First-principles data

amorphous InGaZnO4, Zn atom (neighbours O at 1.89, 1.99, 2.01 and 2.02 Å; nearest metal Zn at 2.86 Å; 6.54 Å from the defect) at an O vacancy holding one H (charge 0; as H on metal; the missing O was bonded to 2 In and 1 Ga; nearest metals Ga at 2.1 Å, Ga at 2.3 Å, In at 2.5 Å, In at 2.7 Å and In at 3.4 Å) by LAK on r2SCAN geometries (remark: a learned potential made the glass; it may ionize in a larger cell; this form is never the stable one in HSE06) → s-orbital spin population in the atom's PAW sphere 0.007 electrons, atomic p spin population (PAW sphere) 0.004 electrons, d spin density integrated over the atom's PAW sphere 0.000 electrons